{"compound": "Y2AgZn16", "space_group": "R3m", "method": "r²SCAN", "plasma frequency [eV]": 3.83, "rms Fermi velocity [×10⁵ m/s]": 5.66, "resistivity times mean free path [×10⁻¹⁶ Ω m²]": 20.8, "lowest plasma frequency [eV]": 3.80, "highest plasma frequency [eV]": 3.84, "resistivity times mean free path along best axis [×10⁻¹⁶ Ω m²]": 20.0}